Computed values

Formula, Symmetry, Case, Functional, Remark, Result
wurtzite AlN, P63mc, "N on Al's site, charge -1, spin 1/2, about Cs symmetry, nucleus: Al with 4 N at 1.89 to 1.90 Å, 5.89 Å from the atom with the most spin, mean of 2 alike", PBEsol on HSE06 geometries, -, ²⁷Al quadrupolar coupling constant 1.73 MHz; net spin within the atom's Voronoi cell 0.001 electrons
α-Al2O3, R-3c, "interstitial Fe, charge +1, spin 3/2, about Ci symmetry, nucleus: Al with 6 O at 1.84 to 1.97 Å, 3.68 Å from the atom with the most spin, mean of 2 alike", r2SCAN on HSE06 geometries, "the sign means little, as η is near 1", ²⁷Al quadrupolar coupling constant -2.25 MHz